Simulation summary

Formula; Space group; Method; Modulus of rigidity (G) [GPa]; Young's modulus [GPa]
Al12TlNi18Te2; P4/mmm, no. 123; DFT (r2SCAN); 44; 115
VTiC2; Fd-3m, no. 227; DFT (r2SCAN); 218; 524